- quartz (silica) (#154), Si-site Al, most stable configuration of each charge state: DFT-r2SCAN (remark: the supercell may bias an open shell's anisotropy; not checked against measurements) slope of the formation energy with tensile biaxial strain in the (001) plane (charge +1, Fermi level at the valence band top) -36 meV/%, slope of the formation energy with tensile strain under uniaxial stress along [100] (charge +1, Fermi level at the valence band top, minimum over orientations) -25 meV/%, slope of the formation energy with tensile strain under uniaxial stress along [100] (charge +1, Fermi level at the valence band top, maximum over orientations) 5 meV/%